First-principles data

## BaPdLiZn (space group R3m)
r2SCAN+D3(BJ)-ATM results
density of states within about 0.4 eV of the Fermi energy: 0.542 states/eV per atom

## Pd₇ZnSb₂As₂ (space group C2/m)
DFT-PBEsol results
density of states within about 0.4 eV of the Fermi energy: 0.460 states/eV per atom